DFT results

At the MACE-MPA-0 (machine-learned potential) level, Li<sub>4</sub>MgP<sub>2</sub> [R-3m, #166] shows a wavenumber of the lowest-lying optical phonon at the Brillouin zone centre (negative if imaginary) of 66.84 cm-1.